Crystal	Space group	Case	Theory	Remark	Result
In2Al4P3Sb3	P3m1	silicon replacing indium (next to 3 P and 1 Sb), 1 out of 8	r2SCAN	doubtful: the moment doesn't fit the electron count, so bands are partly filled on this k-mesh	net magnetic moment of the simulation cell (spin only) 0.773 μB; max. atomic spin moment m_s 0.095 μB
CsMnBiCl6(11-20) surface	P312	6.8 Å thick	r2SCAN	-	specific surface energy 0.1 J/m2